DFT results

Calculations on the band of the Si-O stretch of OH bonded to Si (mixed with the motion of the slab's own bonds; 3 modes per cell) at the reacting site after the step O-HfCl3* + O → O-HfOCl2* + Cl (earlier: HfCl4 binds at O-H and loses Cl as HCl) on (101)-oriented alpha-cristobalite SiO2 with 4.9 Q3 Si-OH surface sites per nm² (A_cell = 1.6 nm²) with rev-vdW-DF2 (remark: not checked against measurements; the product may have lower forms) yield an infrared band strength per cell for out-of-plane polarisation of 71 km/mol.